Calculated properties

## WZ GaAs
GW (G0W0 from PBE) results
calculated minimum direct band gap: 0.576 eV
expt.: GaAs (zincblende, F-43m): band gap 1.43 eV

## HfTi2Si2 (space group I4/mmm)
SevenNet-0 (machine-learned potential) results
average volume per atom: 16.6 Å³ per atom

## SnGeSiO₆ (space group P2, No. 3)
DFT (PBEsol) results
m_e*: 0.50 mₑ

## Rb₂MgCaF₆ (space group Fm-3m, No. 225), under uniaxial strain of -1% in the [001] direction
PBEsol+D3 results
calculated minimum direct band gap: 6.595 eV

## NiIrV₂Si₂ (space group R3m, No. 160), constrained to the V₂CoNiSi₂ lattice
DFT (PBEsol) results
net magnetic moment μ: 0.14 μ_B/atom

## TaPb₂AlO₆ (space group Amm2, No. 38)
DFT (PBE) results
remark: without LO-TO splitting
highest Γ-point phonon frequency: 698 cm⁻¹

## PbBr₂ (space group Cmce, No. 64), +1% (001) biaxial strain
DFT (LDA) results
E(ε) − E(0): 0.659 meV atom⁻¹
average in-plane stress (tensile positive): 0.314 GPa

## Sc₂LuYO₆ (space group P-6m2, No. 187)
DFT (PBE) results
formation energy: -3.57 eV/atom

## AlInP₂ (space group R3m, No. 160), under uniaxial strain of +1.2% in the [11-20] direction
GFN1-xTB (tight binding) results
average volume per atom: 24.0 Å³ per atom

## CuBr-IV
PBE+D3(BJ) results
a: 3.794 Å
ρ_calc: 5.766 g cm⁻³
mean nearest-neighbour distance: 2.506 Å
minimum distance from Cu to its nearest neighbors: 2.506 Å
distance from copper to the furthest atom in its first coordination sphere: 2.682 Å
expt.: CuBr (F-43m): density 5.05 g/cm³

## MgSn5O6 (space group Cm), +0.8% uniaxial strain along [010]
DFT (r2SCAN) results
hole eff. mass (directional harmonic avg.): 0.857 mₑ
E(ε) − E(0): 0.562 meV atom⁻¹
uniaxial stress (tension positive): 1.490 GPa

## AlPt (space group R-3m, No. 166)
revPBE results
remark: doubtful: it includes the strain energy of another functional's geometry
formation energy: -0.78 eV/atom
expt.: AlPt (P213): formation enthalpy -47.95 kcal/mol, or -1.04 eV/atom (298 K)